When an In atom (neighbours O at 2.05, 2.07, 2.08, 2.13 and 2.24 Å; nearest metal Ga at 3.09 Å) in amorphous In-Ga-Zn oxide (In:Ga:Zn = 3:1:1) (defect-free, quenched sample 8) is calculated with r2SCAN (remark: not checked against measurements; a learned potential made the glass), the In 1s binding energy shift in the initial-state approximation, relative to the In mean in the pristine film is -0.11 eV. We ran optB88-vdW//rev-vdW-DF2 on the reaction HfCp(NH)Cl* → HfCpNCl* + H* on Hf/N-terminated HfN(100) (remark: this method puts whole depositions too far uphill) and found that its ΔE of reaction with adsorbates at infinite separation is 0.30 eV. We ran r2SCAN on Co on Hf's site in monoclinic HfO2 [P21/c] (charge -2, 3 unpaired electrons) and found that its 7th shortest Co–O interatomic distance is 2.40 Å and its k<sub>stretch</sub>(Co–O) for the 7th nearest O is -1.2 eV/Å². We ran r2SCAN+rVV10 with HSE06 band edges on a W-for-Mg substitution (WMg) in Mg1 Se2 Zn1 [P-4m2, tetragonal] (an ordered alloy) (remark: spin-orbit coupling matters here, and is left out; less sure for a partly filled d or f shell; the host's gap may be too narrow) and found that its ε(2+/+) − E<sub>v</sub> is 1.55 eV and its E<sub>c</sub> − ε(2+/+) is 1.39 eV. When an O atom (bonded to 1 In and 2 Ga; 2.64 Å from the defect) at interstitial H (charge -1; as H on metal; nearest metals In at 1.8 Å, In at 1.9 Å, Ga at 2.9 Å, Ga at 3.0 Å and Ga at 3.1 Å) in amorphous In-Ga-Zn oxide (In:Ga:Zn = 3:2:1) is calculated with LAK on r2SCAN geometries (remark: such values missed their lab check; a learned potential made the glass; usually not the lowest form at this charge; includes a lasting rearrangement of the glass), the ¹⁷O NMR quadrupolar coupling parameter C_Q is 5.87 MHz. We ran r2SCAN with a full core hole on an O atom (neighbours Ga at 1.83 Å (which has 4 O), Zn at 1.95 Å (4 O), In at 2.08 Å (6 O); 1.52 Å from the defect) at an O vacancy (charge +2; the missing O was bonded to 2 In and 1 Ga; nearest metals Ga at 2.2 Å, In at 2.3 Å, In at 2.4 Å, Zn at 3.0 Å and In at 3.0 Å) in amorphous 4:1:1 indium-gallium-zinc oxide (remark: such values missed their lab check; a learned potential made the glass; includes a lasting rearrangement of the glass) and found that its oxygen K-edge absorption threshold shift ΔE relative to the same atom in the absence of the defect is 0.24 eV and its shift in the center of gravity of the O K-edge absorption relative to the same atom without the defect is 0.44 eV. When a lone C atom on free-standing graphene missing two adjacent carbon atoms is calculated with r2SCAN+rVV10 (remark: not checked against measurements; roughly relaxed, and needn't be a minimum or a saddle), the E − E<sub>free</sub> atom with the atom fixed at the bottleneck of the widest channel is -6.44 eV. We ran r2SCAN on a freestanding [10-10]-oriented nanowire, 1.03 nm in diameter, of Al3 Pd2 [P-3m1, trigonal] (38 atoms per repeat, as Al22Pd16) and found that its mean bond-length relaxation (d<sub>relaxed</sub> − d<sub>ideal</sub>)/d<sub>ideal</sub> from the ideal cut is -1.2 % and its largest center-to-center distance between atoms across the nanowire is 9.6 Å.